First-principles data

formula & symmetry & method & calculated least direct gap [eV] \\
\hline
Tl3IBr2 & P4/mmm, No. 123 & hybrid DFT (HSE06) & 2.45 \\
KSrLaF6 & Imm2, No. 44 & DFT (r2SCAN) & 7.32 \\